First-principles data

* BaPbZr2O6 in Pmm2: PBEsol E$_{form}$ -2.98 eV/atom
* hexagonal Ba$_{2}$AgAuSb$_{2}$ in P$\bar{6}$m2, no. 187: MACE-MPA-0 (machine-learned potential) E$_{form}$ -0.85 eV/atom
* orthorhombic Fe$_{2}$PtNi in Cmmm, no. 65: PBEsol (remark: doubtful: it includes the strain energy of another functional's geometry) E$_{form}$ -0.11 eV/atom
* tetragonal WP in I4$_{1}$md, no. 109: PBE (remark: doubtful: it includes the strain energy of another functional's geometry) E$_{form}$ -0.37 eV/atom
* hexagonal MoP in P6$_{3}$/mmc, no. 194: PBEsol E$_{form}$ -0.73 eV/atom
* orthorhombic BaSrTiSnO$_{6}$ in Pmmm, no. 47: PW91 E$_{form}$ -2.73 eV/atom
* orthorhombic Ti$_{2}$NbN$_{3}$ in Pmmn, no. 59: PBEsol E$_{form}$ -1.71 eV/atom
* rhombohedral Hf$_{4}$VN$_{5}$ in R$\bar{3}$m, no. 166: PET-OMat-S (machine-learned potential) E$_{form}$ -1.64 eV/atom
* trigonal PbSi$_{5}$C$_{3}$Ge$_{3}$ in P3m1, no. 156: PBEsol E$_{form}$ 0.15 eV/atom
* skippenite (Bi$_{2}$Se$_{2}$Te) in R$\bar{3}$m, no. 166: rev-vdW-DF2 E$_{form}$ -0.30 eV/atom; vs measured: formation enthalpy -128 kJ/mol, or -0.265 eV/atom
* rhombohedral Cd$_{5}$Sn in R32, no. 155: PBE E$_{form}$ 0.05 eV/atom
* BaMg4Si3 in P4/mmm: SevenNet-l3i5 (machine-learned potential) E$_{form}$ -0.26 eV/atom
* cubic HfZrMo$_{4}$ in F$\bar{4}$3m, no. 216: r2SCAN (remark: doubtful: it includes the strain energy of another functional's geometry) E$_{form}$ -0.15 eV/atom
* Sr2HfTiO6 in P4/m: PBEsol E$_{form}$ -3.37 eV/atom
* trigonal MgNiO$_{2}$ in P3m1, no. 156: AM05 (remark: doubtful: it includes the strain energy of another functional's geometry) E$_{form}$ -1.59 eV/atom
* monoclinic ZrWTe$_{4}$ in P2/m, no. 10: rev-vdW-DF2 E$_{form}$ -0.34 eV/atom